Calculated properties

Sc$_{2}$GaIn$_{3}$N$_{6}$ (scandium gallium indium nitride) (Cm, #8), (100) in-plane biaxial strain of -2% | DFT (PBEsol) | lattice constant a 14.25 angstrom | unit-cell parameter b 3.159 angstrom | c lattice constant 6.246 angstrom | mass per unit volume 7.134 g/cm^3 | mean NN distance 2.206 angstrom | shortest center-to-vertex distance in the In coordination polyhedron 2.216 angstrom
Cd$_{4}$V$_{2}$O$_{7}$ (cadmium vanadium oxide) (Cmce, #64) | PBE+U | lattice constant a 13.05 angstrom | unit-cell parameter b 5.550 angstrom | c lattice constant 9.390 angstrom